DFT results

| Compound | Space group | Method | Remark | Result |
|---|---|---|---|---|
| TaCu2Au3 | No. 123 | r²SCAN | metallic, and in good metals electrons carry most of the heat | B/G 3.97; longitudinal sound velocity vL 3.79 km/s; shear wave velocity 1.64 km/s; Debye sound velocity vD 1.86 km/s; Debye temperature 222 K; amorphous limit of the lattice thermal conductivity 0.63 W/mK |
| Sr2CaRh | Cmcm | r²SCAN+rVV10 | - | principal EFG component Vzz at the Sr site 3.01 ×10²¹ V/m²; Sr quadrupolar asymmetry parameter ηQ 0.45; modulus of the strontium nuclear quadrupole coupling e²Qq/h 22.2 MHz; max. NQR freq. (Sr) 3.64 MHz; principal EFG component Vzz at the Ca site 2.22 ×10²¹ V/m²; Ca quadrupolar asymmetry parameter ηQ 0.37 |